{"compound": "Pb7S6Se", "space_group": "C2/m", "method": "mBJ", "remark": "doubtful", "orientationally averaged effective hole mass (harmonic average) [m₀]": 0.188}